Formula	Symmetry	Case	Method	Remark	Result
AlH(CH3)2 on PF3-covered, Al-terminated RuAl(100) (PF3 coverage 1.9 nm⁻²)	-	surface cell area 1.07 nm²	optB88-vdW//rev-vdW-DF2	the same calculation in rev-vdW-DF2 missed its lab check on clean surfaces; it may split as it lands	adsorption energy ΔE_ads (exothermic negative) -2.18 eV; coverage-induced change in adsorption energy from the clean surface (positive if weaker) -0.21 eV
BAs (F-43m) with Ge on 3.12% of the B sites (1.1×10²¹ cm⁻³)	-	periodic array of neutral dopants, at the undoped r2SCAN lattice, no spin-orbit coupling	TASK on r²SCAN geometries	not checked against measurements	free-electron-to-donor ratio n/ND 1
indium mononitride	-	Mn_i center	DD-RSH-CAM	this charge state isn't settled	nearest-neighbour Mn–N distance, charge state +2 2.11 Å
transition state in the aqueous cleavage of the Hf-O bond of Hf(OSiH3)2(OH)-OSiH3 (a cluster model of a silicate of Hf) by OH⁻	-	3 further explicit waters, etchant at 1 mol/L, hydrolysis; at this point: Hf-O breaks	ωB97M-V/SMD//B3LYP-D4	-	WBI(Hf–O_leaving) 0.04; central Hf atomic charge (IAO) 1.73 e; net atomic charge of the leaving O from IAO population analysis -0.89 e
rocksalt tantalum(IV) carbide	Fm-3m	V_C–N_C center, in the lowest-energy configuration along its migration path	PBEsol	a rival form or path lies close; not checked against measurements	relaxation volume ΔV_rel -2.5 Å^3
aminated monoclinic HfO2(001), with 3.8 bridging NH2 and 3.8 bridging OH per nm²	-	surface O atom (bonded to H and 2 Hf; accepting an H bond from O, donating an H bond to Cl; 0.3 Å below the adsorbate-free surface's top heavy atom) beside reacted HCl (split into Cl (on Hf) and H (on O)), coverage 0.95 per nm²	PBEsol ΔSCF on r²SCAN+rVV10 geometries	its lab check passed, but had no case like this; the surface is metastable, as it has a lower form; other products may be lower	O 1s BE (vs. E_vac of the adsorbate-free surface, one-point calibration to experiment) 536.48 eV; O 1s relative binding energy (substrate line set to zero) 1.67 eV
reaction Ru(chd)(CO)* → Ru(chd)* + CO* on Ru/Si-terminated CsCl-type RuSi(110) precovered with 14.4 Si per nm²	-	0.97 nm² cell, chd: 1,3-cyclohexadiene	r²SCAN+rVV10//rev-vdW-DF2	the same calculation in rev-vdW-DF2 missed its lab check on clean surfaces' barriers; the surface itself rearranges; the saddle has no imaginary mode on a rigid slab	forward activation barrier from the adsorbed reactant 1.11 eV
amorphous phase of InGaZnO4	-	reaction Zn-O + CH3OH → Zn-OCH3 + H-O of one molecule with one Zn-O bond, lowest obtained in a survey of bonds of the same type	rev-vdW-DF2 on r²SCAN+rVV10 geometries	barely checked against measurements; a learned potential made the glass; probably about 0.2 eV too low, to judge by coupled cluster on molecules; the search is unsure in glasses with a metal; the molecule may have easier ways to react; a higher saddle may lie on the way	ΔE‡ (relative to the separated gas molecule and glass) 1.19 eV
Mo(NH2)(PF3) bound to the (001) face of β-Mo2N terminated by both molybdenum and nitrogen	-	-	rev-vdW-DF2	some starts fell apart, so it may be short-lived	ΔΦ (after minus before adsorption) at one adsorbate per 1.08 nm² 0.08 eV
interstitial O at the (11-21)[1-100] symmetric tilt grain boundary in hcp Ti	-	one O atom per 0.25 nm² of boundary, pulled along its normal at 0 K with the lateral lattice held, 36-site bicrystal 5.1 Å across at its narrowest with boundaries 13 Å apart, strain counted from the clean bicrystal's length, tension positive	RPBE	a lower structure of the boundary may exist; the cell's two boundaries interact; the boundary hardly binds this guest, so it's unlikely to reach this coverage	normal stress σ at a strain of 0% -1.1 GPa; normal stress σ at a strain of 3% 3.7 GPa; normal stress σ at a strain of 6% 7.5 GPa; normal stress σ at a strain of 9% 10.1 GPa; normal stress σ at a strain of 12% 12.4 GPa; normal stress σ at a strain of 15% 13.9 GPa
aluminium nitride	-	Zn_Al–Ga_Al center, charge +1, spin 1, about Cs symmetry, nucleus: N with 3 Al at 1.91 Å and 1 Zn at 2.15 Å, with the most spin	DD-PBE0 on HSE06 geometries	-	¹⁴N Fermi contact hyperfine constant 7.16 MHz; dipolar hyperfine coupling T of ¹⁴N (A∥ = A_iso + 2T) 13.3 MHz; ¹⁴N NQCC 5.06 MHz; Voronoi spin population of the atom 0.567 electrons
reaction Si3H8* → SiH3SiH2* + SiH3* on Si-terminated tetragonal MoSi2(112) precovered with 3.6 (Cp) per nm²	-	surface cell area 1.65 nm²	harmonic transition-state theory on RPBE//rev-vdW-DF2	the layer rearranges into a higher form than its reference, and a lower one may exist; the barrier may be too high, as the path starts above the reactants' lowest state; the search may have missed a lower arrangement of the layer	lg(k_rev/s⁻¹) at 300 °C, site-normalised, unit coverages 1.8